DFT results

We ran rev-vdW-DF2 on Rh(acac)3* decomposition to Rh(acac)2* and acac* over Rh(211) (acac: acetylacetonate) (remark: DFT didn't follow the whole path) and found that its Rh-O bond length in the transition state (breaking bond) is 2.10 angstrom, its magnitude of the TS imaginary frequency with the slab atoms held fixed is 101 1/cm, its net adsorbate charge at the transition state from Bader analysis is -0.70 e and its zero-point energy correction to the forward activation energy is -0.12 eV.